First-principles data

We ran PET-MAD-S 1.6 (machine-learned potential) on a neutral H interstitial in In2GaAlS6 (space group R3) (30-atom cell, from the pure elements) and found that its E_f is 0.39 eV.
We ran DFT-LDA on neutral v_Si (site 1 of 2) in GeSi₃O₈ (space group #65) (24-site supercell, all Δμ = 0 relative to the elemental phases) (remark: doubtful: it includes the strain energy of another functional's geometry) and found that its E_f is 14.89 eV.
We ran rSCAN on neutral v_P (site 1 of 2) in B₃P₂Sb (space group #156) (24-site supercell, all Δμ = 0 relative to the elemental phases) (remark: doubtful: it includes the strain energy of another functional's geometry) and found that its E_f is 4.07 eV.
We ran DFT (PBEsol) on neutral v_Co in CoNiSi₄ (space group #166) (24-site supercell, all Δμ = 0 relative to the elemental phases) and found that its E_f is 3.11 eV.
We ran vdW-DF-C09 on neutral v_Bi in rucklidgeite (PbBi₂Te₄) (28-site supercell, all Δμ = 0 relative to the elemental phases) (remark: doubtful: it includes the strain energy of another functional's geometry) and found that its E_f is 2.62 eV.
When neutral Sn_Te (6-fold site) in SnGe₃Se₂Te₂ (space group #6) (32-site supercell, all Δμ = 0 relative to the elemental phases) is calculated with DFT (PBEsol) (remark: doubtful: it includes the strain energy of another functional's geometry), the E_f is 1.41 eV.
When neutral v_Sn (next to 3 C) in Sn₃Si₅C₄Ge₄ (space group #156) (48-site supercell, all Δμ = 0 relative to the elemental phases) is calculated with PET-OMat-S (machine-learned potential), the E_f is 1.03 eV.
When neutral v_Si (4-fold site) in Si₈C₅Ge₃ (space group #81) (32-site supercell, all Δμ = 0 relative to the elemental phases) is calculated with DFT (PBEsol), the E_f is 2.48 eV.
We ran MACE-MPA-0+D3(BJ) (machine-learned potential) on neutral v_La in lanthanum tantalate (LaTaO₄) (space group #36) (24-site supercell, all Δμ = 0 relative to the elemental phases) and found that its E_f is 12.27 eV.
We ran DFT (PBE) on neutral v_Zn (site 2 of 2) in MgCd₃Zn₂S₆ (space group #156) (36-site supercell, all Δμ = 0 relative to the elemental phases) and found that its E_f is 4.02 eV.
When neutral v_O (site 6 of 8) in Mg₂InAl₃O₈ (space group #8) (56-site supercell, all Δμ = 0 relative to the elemental phases) is calculated with r2SCAN meta-GGA, the E_f is 5.67 eV.
We ran PBE+D3(BJ) on neutral v_Pb in a sheet of Sn₃PbO₄ (32-site supercell, all Δμ = 0 relative to the elemental phases) (remark: doubtful: it includes the strain energy of another functional's geometry) and found that its E_f is 2.76 eV.
We ran DFT (PBE) on neutral Hᵢ in In₇AlN₈ (space group #111) (32-site supercell, all Δμ = 0 relative to the elemental phases) and found that its E_f is 0.74 eV.
We ran LAK on neutral v_Si (site 9 of 11) in GeSi₁₁ (space group #8) (36-atom cell, Ge-rich growth conditions) (remark: doubtful: it includes the strain energy of another functional's geometry) and found that its E_f is 3.77 eV.
We ran AM05 on neutral v_Br in strontium hydride bromide (SrHBr) (space group #129) (24-site supercell, all Δμ = 0 relative to the elemental phases) (remark: doubtful: it includes the strain energy of another functional's geometry) and found that its E_f is 4.42 eV.
When neutral v_In (6-fold site) in Zn₃In₂S₆ (space group #156) (33-site supercell, all Δμ = 0 relative to the elemental phases) is calculated with r²SCAN+D3(BJ), the E_f is 5.45 eV.